chalcopyrite-type zinc tin phosphide by MS0 → theoretical widest gap near the Fermi level 1.286 eV, theoretical gap between filled and empty levels 1.286 eV; vs observed: band gap 1.45 eV (chalcopyrite, 300 K, direct, undoped)
InAlN2 in Pm by DFT (r2SCAN) → theoretical widest gap near the Fermi level 1.506 eV, theoretical gap between filled and empty levels 1.506 eV; vs observed: Al0.5In0.5N (alloy, wurtzite, P63mc): optical gap 2.56 eV (film, sputtered on sapphire, degenerate n-type 10^20-10^21 cm-3, Burstein-Moss shifted)
SrCa2PbTe4 in P2/m by DFT (r2SCAN) → theoretical widest gap near the Fermi level 2.466 eV, theoretical gap between filled and empty levels 2.466 eV
Cd3ZnSe4 in Pmm2, Hg substituting for Zn, 1 in 4 by M11 → theoretical widest gap near the Fermi level 5.992 eV, theoretical gap between filled and empty levels 5.992 eV